Simulation summary

Crystal	Space group	Case	Functional	Lattice constant a [Å]	Lattice constant c [Å]	Mean distance from the doped site to its 4 nearest neighbours [Å]	Change in volume per atom [%]
monoclinic CaWO4 (calcium tungsten oxide)	C2/c	zinc incorporated on the tungsten sublattice (Zn_W), 1 in every 4 substituted	HSE06 hybrid DFT	5.302	11.56	1.954	2.861